Calculated properties

unsaturated As bond with As, Ga and In back-bonds, one each, near the interface of Al$_2$O$_3$ on As-terminated In$_{0.5}$Ga$_{0.5}$As(001), 1.3 Å into the In0.5Ga0.5As from interface 1, the upper As-terminated (001) face of In0.5Ga0.5As against Al2O3, total charge -1, reaction: As-H → bare As + H in a nearby bond by HISS (remark: one path at one site in one model; the bonds that change differ from those named; an end point may not be fully relaxed; may include a change elsewhere in the stack; more than one step, with one saddle converged; not checked against measurements) → energy of the transition state relative to the neutral passivated site alone and an electron at the conduction edge of In0.5Ga0.5As 1.23 eV